Simulation summary

| compound | symmetry | theory | formation energy [eV/atom] |
|---|---|---|---|
| Sn2Sb2SeTe4 | Cm | PET-MAD-S 1.6 (machine-learned potential) | -0.20 |